Calculated properties

Task: estimate the PET-MAD-S 1.6 (machine-learned potential) result for RuNbC (P3m1).
Answer: C44 61.75 GPa, Poisson's ratio (Hill) 0.389, longitudinal sound speed in the polycrystalline material 5.910 km/s, polycrystalline transverse sound velocity 2.518 km/s and Debye temperature ΘD from the average sound velocity 361.7 K

Task: estimate the HSE06+D3(BJ) result for CoAsO4 (C2/m) (at 4 GPa) (remark: without LO-TO splitting).
Answer: maximum zone-center phonon frequency (no LO-TO splitting) 746 cm⁻¹

Q: What does PBEsol give for TlCs2Cl3 (Immm) (-0.75% biaxial strain in the (001) plane)?
A: The V/N is 37.3 A^3/atom.

Q: What does HSE06 give for GaCo3Sc2 (R-3m) (at 2.5 GPa) (remark: without LO-TO splitting)?
A: The maximum zone-center phonon frequency (no LO-TO splitting) is 376 cm⁻¹.